Simulation summary

RhCu(101) surface (space group I41/amd) (9.9-Å-thick slab) was studied in DFT-PBEsol, where its mean density of states in a window of roughly ±0.2 eV centred on EF equals 1.411 states/eV per atom.